DFT results

1. α-cristobalite SiO2(101) slab with single (Q3) silanols at a coverage of 4.9 nm⁻², C atom (in a molecule with no bond to the surface; bonded to 3 H and N) of intact adsorbed MeNH2, adsorbate coverage of 0.61 per nm²: r2SCAN ΔSCF on r2SCAN+rVV10 geometries (remark: not checked against measurements) core-level C 1s binding-energy shift (relative to C bonded to 3 H and N in gaseous MeNH2) -0.03 eV, initial-state part of the C 1s shift (relative to C bonded to 3 H and N in gaseous MeNH2) 0.83 eV, final-state (screening) part of the C 1s shift (relative to C bonded to 3 H and N in gaseous MeNH2) -0.86 eV
2. bare (10-10) face of AlN, C atom (bonded to H, 2 C and Co; one of 5 alike) of intact adsorbed CoCp(CO)2, adsorbate coverage of 1.08 per nm²: HSE06 ΔSCF on r2SCAN+rVV10 geometries (remark: not checked against measurements) core-level C 1s binding-energy shift (relative to C bonded to H, 2 C and Co in gaseous CoCp(CO)2) -0.72 eV
3. Ru(0001) fully covered with fcc-site H, C atom (bonded to 3 H and C; one of 6 alike) of intact adsorbed SiH2(NHtBu)2, adsorbate coverage of 0.63 per nm²: RPBE ΔSCF on r2SCAN+rVV10 geometries (remark: not checked against measurements; at best metastable, as a reacted form is lower; the hole is probably overscreened in this small cell; a charge-transfer final state, so the main line may lie higher) core-level C 1s binding-energy shift (relative to C bonded to 3 H and C in gaseous SiH2(NHtBu)2, after adding the adsorbate-free surface's work function) -0.23 eV
4. (0001) face of beta-Si3N4 bearing 6.0 NH2 and 6.0 NH species per square nanometre, C atom (in a molecule with no bond to the surface; bonded to N and 2 C; C-N 1.37 Å, C-C 1.40 to 1.41 Å) of intact adsorbed benzotriazole, adsorbate coverage of 0.67 per nm²: HSE06 ΔSCF on r2SCAN+rVV10 geometries (remark: not checked against measurements) core-level C 1s binding-energy shift (relative to C bonded to N and 2 C in gaseous benzotriazole, 1.38, 1.40 and 1.41 Å from its heavy neighbours) -1.56 eV
5. pristine cobalt (0001) substrate, C atom (bonded to 3 H and C; one of 3 alike) of intact adsorbed GaEt3, adsorbate coverage of 1.19 per nm²: RPBE ΔSCF on r2SCAN+rVV10 geometries (remark: not checked against measurements; at best metastable, as a reacted form is lower) core-level C 1s binding-energy shift (relative to C bonded to 3 H and C in gaseous GaEt3, after adding the adsorbate-free surface's work function) -1.25 eV
6. hydroxylated α-Al2O3(0001), with 15.3 bridging OH per nm², C atom (bonded to H and 3 C; one of 3 alike) of intact adsorbed Al(iBu)3, coverage 0.73 per nm²: r2SCAN ΔSCF on r2SCAN+rVV10 geometries (remark: not checked against measurements) core-level C 1s binding-energy shift (relative to C bonded to H and 3 C in gaseous Al(iBu)3) -1.67 eV, initial-state part of the C 1s shift (relative to C bonded to H and 3 C in gaseous Al(iBu)3) -0.87 eV, final-state (screening) part of the C 1s shift (relative to C bonded to H and 3 C in gaseous Al(iBu)3) -0.80 eV
7. hydroxylated (-111) surface of monoclinic HfO2 with 2.3 terminal and 2.3 bridging OH groups per nm², C atom (in C7H12NOZr; bonded to H, 2 C and Zr; one of 5 alike) of the adsorbed product of the step O-Zr(C5H5)(NMe2)2* + H2O → O-Zr(C5H5)(NMe2)(OH)* + HNMe2 (earlier: ZrCp(NMe2)3 binds at O-H and loses NMe2 as HNMe2), adsorbate coverage of 0.76 per nm²: r2SCAN ΔSCF on r2SCAN+rVV10 geometries (remark: not checked against measurements; the product may have lower forms) core-level C 1s binding-energy shift (relative to C bonded to H, 2 C and Zr in gaseous ZrCp(NMe2)3) 0.04 eV, initial-state part of the C 1s shift (relative to C bonded to H, 2 C and Zr in gaseous ZrCp(NMe2)3) 0.82 eV, final-state (screening) part of the C 1s shift (relative to C bonded to H, 2 C and Zr in gaseous ZrCp(NMe2)3) -0.78 eV
8. bare (100) face of MgO, C atom (bonded to 3 H and C; one of 4 alike) of intact adsorbed Hf(NEtMe)4, adsorbate coverage of 0.71 per nm²: HSE06 ΔSCF on r2SCAN+rVV10 geometries (remark: not checked against measurements) core-level C 1s binding-energy shift (relative to C bonded to 3 H and C in gaseous Hf(NEtMe)4) -0.84 eV
9. bare (111) face of Cu2O, C atom (in CH3; bonded to 3 H, and to O of the surface) of reacted AlMe2Cl (split into CH3AlCl (on Cu and O) and CH3O (with O from the slab, with no bond to the surface)), adsorbate coverage of 0.81 per nm²: HSE06 ΔSCF on r2SCAN+rVV10 geometries (remark: not checked against measurements; another termination may be more stable; the surface is metastable, as it has a lower form; other products may be lower; less sure, as electrons probably drifted into a level that the hole pulls down) core-level C 1s binding-energy shift (relative to C bonded to 3 H and Al in gaseous AlMe2Cl) 1.84 eV
10. surface-hydroxylated anatase TiO2(001) (4.7 OH_t/nm²), C atom (bonded to N and 2 C; C-N 1.37 Å, C-C 1.40 to 1.41 Å) of intact adsorbed benzotriazole, adsorbate coverage of 0.78 per nm²: r2SCAN ΔSCF on r2SCAN+rVV10 geometries (remark: not checked against measurements; the real surface's full reconstruction is left out) core-level C 1s binding-energy shift (relative to C bonded to N and 2 C in gaseous benzotriazole, 1.38, 1.40 and 1.41 Å from its heavy neighbours) 0.07 eV, initial-state part of the C 1s shift (relative to C bonded to N and 2 C in gaseous benzotriazole, 1.38, 1.40 and 1.41 Å from its heavy neighbours) 1.18 eV, final-state (screening) part of the C 1s shift (relative to C bonded to N and 2 C in gaseous benzotriazole, 1.38, 1.40 and 1.41 Å from its heavy neighbours) -1.11 eV
11. pristine tungsten (110) substrate, C atom (in CF; bonded to F, and to 4 W of the surface) of reacted CF2 (split into CF (on W) and F (on W)), adsorbate coverage of 0.88 per nm²: RPBE ΔSCF on r2SCAN+rVV10 geometries (remark: not checked against measurements; other products may be lower) core-level C 1s binding-energy shift (relative to C bonded to 2 F in gaseous CF2, after adding the adsorbate-free surface's work function) -8.60 eV
12. diamond (C), Mg_C-N_C pair, charge -1, atom: C with 3 C at 1.48 Å and 1 Mg at 1.83 Å, 1.8 Å from the defect: r2SCAN ΔSCF (remark: such values missed their lab check; one k-point can split like atoms by about 0.3 eV) core-level C 1s binding-energy shift (relative to the perfect crystal) -3.94 eV, initial-state part of the C 1s shift (relative to the perfect crystal) -4.06 eV, final-state (screening) part of the C 1s shift (relative to the perfect crystal) 0.12 eV
13. fully NH-covered TiN(111), with NH on the N sites that continue the bulk lattice, C atom (in CO2; bonded to 2 O, and to N of the surface) of reacted CO2 (turned into CHNO2 (with NH from the slab, on Ti)), adsorbate coverage of 1.08 per nm²: PBEsol ΔSCF on r2SCAN+rVV10 geometries (remark: not checked against measurements; an idealized termination; other products may be lower) core-level C 1s binding-energy shift (relative to C bonded to 2 O in gaseous CO2, after adding the adsorbate-free surface's work function) -7.00 eV
14. bare NiSi(010), in the setting Pnma, whose b is the shortest axis, C atom (bonded to O and Cr; one of 5 alike) of intact adsorbed Cr(CO)6, coverage 0.89 per nm²: RPBE ΔSCF on r2SCAN+rVV10 geometries (remark: not checked against measurements; the thin slab distorts; the surface is metastable, as it has a lower form; at best metastable, as a reacted form is lower; a charge-transfer final state, so the main line may lie higher) core-level C 1s binding-energy shift (relative to C bonded to O and Cr in gaseous Cr(CO)6, after adding the adsorbate-free surface's work function) -2.78 eV
15. hydroxylated monoclinic ZrO2(-111), with 4.5 bridging OH per nm², C atom (bonded to 2 H and 2 C) of intact adsorbed (3-aminopropyl)triethoxysilane, coverage 0.75 per nm²: PBEsol ΔSCF on r2SCAN+rVV10 geometries (remark: not checked against measurements; a bond of the surface opens) core-level C 1s binding-energy shift (relative to C bonded to 2 H and 2 C in gaseous APTES) -0.09 eV
16. pristine molybdenum (110) substrate, C atom (bonded to 3 H and C; one of 6 alike) of intact adsorbed W(NtBu)2(NMe2)2, adsorbate coverage of 0.65 per nm²: PBEsol ΔSCF on r2SCAN+rVV10 geometries (remark: not checked against measurements; partly dissociated, with a bond stretched by over 18%; at best metastable, as a reacted form is lower) core-level C 1s binding-energy shift (relative to C bonded to 3 H and C in gaseous W(NtBu)2(NMe2)2, after adding the adsorbate-free surface's work function) -0.73 eV
17. pristine tantalum (110) substrate, C atom (in C5H12AlO; bonded to 3 H and Al) of reacted AlMe2(OiPr) (split into C5H12AlO (on Ta) and H (on Ta)), adsorbate coverage of 0.81 per nm²: r2SCAN ΔSCF on r2SCAN+rVV10 geometries (remark: not checked against measurements; other products may be lower; a charge-transfer final state, so the main line may lie higher) core-level C 1s binding-energy shift (relative to C bonded to 3 H and Al in gaseous AlMe2(OiPr), after adding the adsorbate-free surface's work function) -0.96 eV, final-state (screening) part of the C 1s shift (relative to C bonded to 3 H and Al in gaseous AlMe2(OiPr), after adding the adsorbate-free surface's work function) -1.92 eV
18. 4H-SiC (space group P63mc), Re on Si's site, 4H polytype, charge -1, on the Si site with 4 C at 1.89 to 1.90 Å, atom: C with 3 Si at 1.83 Å and 1 Re at 2.03 Å, 2.0 Å from the defect: r2SCAN ΔSCF (remark: such values missed their lab check) core-level C 1s binding-energy shift (relative to the same site in the perfect crystal) -0.91 eV, core-level C 1s binding-energy shift (relative to the mean over C's sites in the perfect crystal) -0.93 eV, initial-state part of the C 1s shift (relative to the same site in the perfect crystal) -0.73 eV, final-state (screening) part of the C 1s shift (relative to the same site in the perfect crystal) -0.18 eV
19. bare Rh(111), C atom (in CO; bonded to O, and to 3 Rh of the surface) of the adsorbed product of the step Ni(CO)4 → Ni(CO)3* + CO*, coverage 1.01 per nm²: r2SCAN ΔSCF on r2SCAN+rVV10 geometries (remark: not checked against measurements; the product may have lower forms) core-level C 1s binding-energy shift (relative to C bonded to O and Ni in gaseous Ni(CO)4, after adding the adsorbate-free surface's work function) -3.63 eV, initial-state part of the C 1s shift (relative to C bonded to O and Ni in gaseous Ni(CO)4, after adding the adsorbate-free surface's work function) -0.23 eV, final-state (screening) part of the C 1s shift (relative to C bonded to O and Ni in gaseous Ni(CO)4, after adding the adsorbate-free surface's work function) -3.40 eV
20. bare Ir(111), C atom (in CO; bonded to O, and to Ir of the surface) of reacted Co(CO)3(NO) (split into C2CoNO3 (on Ir) and CO (on Ir)), coverage 0.98 per nm²: r2SCAN ΔSCF on r2SCAN+rVV10 geometries (remark: not checked against measurements; other products may be lower) core-level C 1s binding-energy shift (relative to C bonded to O and Co in gaseous Co(CO)3(NO), after adding the adsorbate-free surface's work function) -2.16 eV, initial-state part of the C 1s shift (relative to C bonded to O and Co in gaseous Co(CO)3(NO), after adding the adsorbate-free surface's work function) 0.63 eV, final-state (screening) part of the C 1s shift (relative to C bonded to O and Co in gaseous Co(CO)3(NO), after adding the adsorbate-free surface's work function) -2.79 eV
21. p(2×2) asymmetric-dimer reconstruction of clean Ge(100), C atom (in C6H18HfN3; bonded to 3 H and N; one of 6 alike) of the adsorbed product of the step Hf(NMe2)4 → Hf(NMe2)3* + NMe2*, adsorbate coverage of 0.78 per nm²: HSE06 ΔSCF on r2SCAN+rVV10 geometries (remark: not checked against measurements; the product may have lower forms) core-level C 1s binding-energy shift (relative to C bonded to 3 H and N in gaseous Hf(NMe2)4, a mean over 8 such atoms) -0.31 eV
22. hydroxyl-covered wurtzite-type ZnO(0001) bearing 5.6 bridge-bonded OH groups per square nanometer, C atom (bonded to O and Mo; one of 5 alike) of intact adsorbed Mo(CO)6, adsorbate coverage of 0.92 per nm²: HSE06 ΔSCF on r2SCAN+rVV10 geometries (remark: not checked against measurements; the slab has an unscreened polarization field; a bond of the surface opens) core-level C 1s binding-energy shift (relative to C bonded to O and Mo in gaseous hexacarbonylmolybdenum) -3.62 eV
23. bare Si(100), with buckled dimers (p(2×2)), C atom (bonded to 3 H and Si; one of 3 alike) of intact adsorbed SiMe3(NMe2), coverage 0.85 per nm²: PBEsol ΔSCF on r2SCAN+rVV10 geometries (remark: not checked against measurements) core-level C 1s binding-energy shift (relative to C bonded to 3 H and Si in gaseous SiMe3(NMe2)) -0.09 eV
24. SiO2 on (11-20) 4H-SiC, C atom (bonded to 1 C at 1.51 Å and 3 Si at 1.95 to 1.99 Å; 1.6 Å from the defect's centre; 2.4 Å into the 4H-SiC from the interface) at a Si vacancy (charge +2; 3.8 Å into the 4H-SiC from the interface) in a stack: r2SCAN ΔSCF on HSE06 geometries (remark: atoms' shifts narrowly missed their lab check; one small model of the interface; atoms move off their sites) core-level C 1s binding-energy shift (relative to the mean line inside the 4H-SiC without the defect) 1.79 eV
25. bare GaN(10-10), C atom (in C5HF6O2; bonded to O and 2 C, and to N of the surface) of reacted hexafluoroacetylacetone (enol) (split into C5HF6O2 (on Ga and N) and H (on N)), coverage 1.01 per nm²: r2SCAN ΔSCF on r2SCAN+rVV10 geometries (remark: not checked against measurements; other products may be lower) core-level C 1s binding-energy shift (relative to C bonded to O and 2 C in gaseous Hhfac, 1.23, 1.43 and 1.54 Å from its heavy neighbours) -1.87 eV, initial-state part of the C 1s shift (relative to C bonded to O and 2 C in gaseous Hhfac, 1.23, 1.43 and 1.54 Å from its heavy neighbours) -0.24 eV, final-state (screening) part of the C 1s shift (relative to C bonded to O and 2 C in gaseous Hhfac, 1.23, 1.43 and 1.54 Å from its heavy neighbours) -1.63 eV
26. Si0.5Ge0.5(100)-p(2×2) (clean, asymmetric-dimer model), C atom (bonded to 3 H and Si; one of 6 alike) of intact adsorbed SiMe3(NHSiMe3), adsorbate coverage of 0.82 per nm²: r2SCAN ΔSCF on r2SCAN+rVV10 geometries (remark: not checked against measurements; one random arrangement of the alloy) core-level C 1s binding-energy shift (relative to C bonded to 3 H and Si in gaseous SiMe3(NHSiMe3)) 0.15 eV, initial-state part of the C 1s shift (relative to C bonded to 3 H and Si in gaseous SiMe3(NHSiMe3)) 1.61 eV, final-state (screening) part of the C 1s shift (relative to C bonded to 3 H and Si in gaseous SiMe3(NHSiMe3)) -1.46 eV
27. pristine copper (111) substrate, C atom (bonded to 2 H and C, and to 3 Cu of the surface) of intact adsorbed C2H5, adsorbate coverage of 1.14 per nm²: RPBE ΔSCF on r2SCAN+rVV10 geometries (remark: not checked against measurements) core-level C 1s binding-energy shift (relative to C bonded to 4 H in gaseous CH4, after adding the adsorbate-free surface's work function) -2.46 eV
28. bare (110) face of InP, C atom (in C2H6Al; bonded to 3 H and Al; C-Al 1.98 Å) of the adsorbed product of the step AlMe3 → AlMe2* + Me*, adsorbate coverage of 0.68 per nm²: r2SCAN ΔSCF on r2SCAN+rVV10 geometries (remark: not checked against measurements; the product may have lower forms) core-level C 1s binding-energy shift (relative to C bonded to 3 H and Al in gaseous AlMe3) -0.91 eV, initial-state part of the C 1s shift (relative to C bonded to 3 H and Al in gaseous AlMe3) 1.14 eV, final-state (screening) part of the C 1s shift (relative to C bonded to 3 H and Al in gaseous AlMe3) -2.05 eV
29. CoSi2(111) (bare, Si-Co-Si termination), C atom (bonded to 3 H and Al) of intact adsorbed AlMeCl2, adsorbate coverage of 0.91 per nm²: PBEsol ΔSCF on r2SCAN+rVV10 geometries (remark: not checked against measurements; at best metastable, as a reacted form is lower) core-level C 1s binding-energy shift (relative to C bonded to 3 H and Al in gaseous AlMeCl2, after adding the adsorbate-free surface's work function) -2.06 eV
30. HfZrO4 (space group Pc), C on O's site next to W on Hf's site, polar orthorhombic phase, Hf and Zr in alternate (001) planes, charge -2, on the O site with 2 Hf at 2.13 to 2.25 Å and 2 Zr at 2.13 to 2.26 Å, atom: C with 1 W at 1.87 Å, 2 Zr at 2.19 to 2.26 Å and 1 Hf at 2.25 Å, part of the defect: r2SCAN ΔSCF (remark: such values missed their lab check) core-level C 1s binding-energy shift (relative to C on O's site at charge -2) 1.07 eV, initial-state part of the C 1s shift (relative to C on O's site at charge -2) 1.06 eV, final-state (screening) part of the C 1s shift (relative to C on O's site at charge -2) 0.01 eV